Simulation summary

Q: What does PBEsol on HSE06 bands give for electron carriers in orthorhombic yttrium(III) fluoride (remark: Along at least one direction, the mobility isn't converged; At their thermal speed the carriers would travel less than 0.5 nm between collisions, so transport in bands, which the calculation assumes, doesn't hold)?
A: The effective density of states at 300 K is 48 ×10¹⁹ per cm³, the modelled Seebeck coefficient at 1e18 per cm3 at 300 K is -680 μV/K, the modelled highest power factor at 300 K is 2.4 μW/(cm K²), the electronic permittivity is 2.50, the static permittivity is 11.9 and the highest phonon energy is 65 meV.

Q: What does PBEsol on HSE06 bands with spin–orbit coupling give for valence-band holes in zinc-blende carborundum (remark: The mobility isn't shown to be converged with the carriers' mesh of wavevectors)?
A: The effective density of states at 300 K is 12 ×10¹⁹ per cm³, the modelled Seebeck coefficient at 1e18 per cm3 at 300 K is 600 μV/K, the modelled highest power factor at 300 K is 120 μW/(cm K²), the electronic permittivity is 6.30, the static permittivity is 9.7 and the highest phonon energy is 121 meV.

Q: What does PBEsol on HSE06 bands give for holes in ZrSiO4 in I41/amd (remark: Along at least one direction, the mobility isn't converged)?
A: The effective density of states at 300 K is 17 ×10¹⁹ per cm³, the modelled Seebeck coefficient at 1e18 per cm3 at 300 K is 590 μV/K, the modelled highest power factor at 300 K is 5.8 μW/(cm K²), the electronic permittivity is 3.70, the static permittivity is 12.5 and the highest phonon energy is 137 meV.

Q: What does PBEsol on HSE06 bands give for electrons in Ta3N5 in Cmcm (remark: Along at least one direction, the mobility isn't converged; The power factor isn't converged with the carriers' mesh of wavevectors)?
A: The effective density of states at 300 K is 1.8 ×10¹⁹ per cm³, the modelled Seebeck coefficient at 1e18 per cm3 at 300 K is -420 μV/K, the electronic permittivity is 8.90, the static permittivity is 45.0 and the highest phonon energy is 119 meV.